4H-zinc monosulfide, point defect Te_{S} (site 1 of 2), 1 out of 16
functional: r2SCAN
ΔE_sub: 1.45 eV

Ir2CoZn(110) surface (space group P4mm), 5.7 Å thin film
functional: HSEsol
E_vac − EF: 4.98 eV